Calculations on triclinic Ba$_{4}$Te$_{2}$PS$_{7}$ in P1 (far configuration) with DFT-HSE06 (remark: doubtful: the reference from which the result counts may be unsound) yield an interaction energy of the pair (negative for attraction) of -2.533 eV. Calculations on triclinic As$_{14}$In$_{2}$Te$_{19}$ in P1 (middle impurity pair) with rMS-RPBEl (remark: doubtful: it includes the strain energy of another functional's geometry) yield an interaction energy of the pair (negative for attraction) of -0.254 eV. Calculations on Sc8GaB18 in R-3m (far pair) with DFT-HSE06 (remark: doubtful: it includes the strain energy of another functional's geometry) yield an interaction energy of the pair (negative for attraction) of 0.153 eV. Calculations on trigonal Na$_{3}$Ag$_{3}$Mn$_{3}$Te$_{5}$S in P31m (middle impurity pair) with PET-OMat-S (machine-learned potential) (remark: not the ground state) yield an interaction energy of the pair (negative for attraction) of -0.069 eV.